DFT results

Sc4AsSe3 (I4/mmm), P substituting for As, 1 in 4 by PBEsol => electronic density of states near the Fermi level (within about 0.4 eV) 0.485 states/eV per atom